AgZn2GaO4 (Aem2) | vdW-DF-cx (remark: doubtful: it includes the strain energy of another functional's geometry) | ΔE<sub>f</sub>: -1.3 eV per atom
Cd1 N3 V1 Zn1 (Cm), on the lattice of ZnCdTaN3 | DFT-PBEsol | median optical excitation energy: 3.898 eV
Ti4Co3 (R-3) | PET-OMat-S (machine-learned potential) | volume per atom: 14 A^3/atom
C8H9NSe (P-1), -0.75% biaxial strain in the (001) plane | HSEsol | calculated energy gap: 2.8 eV